Calculated properties

At the r²SCAN on r²SCAN+rVV10 geometries level, a free-standing (110) film of 3 cation layers cut from tetragonal (P42/nmc) ZrO2 (indexed on a 3.6 × 3.6 × 5.2 Å cell, bare) (remark: not checked against measurements) shows an energy of the crystal that it was cut from relative to the bulk monoclinic (P21/c) phase of 79.8 meV per cation.
According to one-shot HSE06 on r²SCAN+rVV10 orbitals and geometries, an unsupported (001) nanosheet comprising 6 cationic layers of orthorhombic Pca21-HfO₂ (polar axis along c, 1 × (O → 2 F) per face per 26 Å² cell, face polarity as cut) (remark: not checked against measurements) has an energy of the crystal that it was cut from relative to the bulk monoclinic (P21/c) phase of 71.9 meV per cation.